First-principles data

Q: What does SCC-DFTB+LJ (tight binding) give for triclinic C22H18O2 (P-1, No. 2) (at 4 GPa)?
A: The calculated bandgap is 2.40 eV.

Task: estimate the HSE result for tetragonal ZnSc2CSn (P4/mmm, No. 123).
Answer: mean density of states in a window of roughly ±0.2 eV centred on EF 0.100 states/eV per atom

Q: What does HISS give for tetragonal Mg2Pt9Ni (P4/mmm, No. 123)?
A: The mean density of states in a window of roughly ±0.4 eV centred on EF is 0.616 states/eV per atom.

Q: What does HSE give for tetragonal CaTiO3?
A: The calculated minimum direct band gap is 3.855 eV and the direction-averaged hole mass mh (harmonic mean) is 1.728 m0.
In experiments on CaTiO3 (orthorhombic perovskite, Pnma), the smallest direct gap is 3.5 eV (Gamma-Gamma, approximate).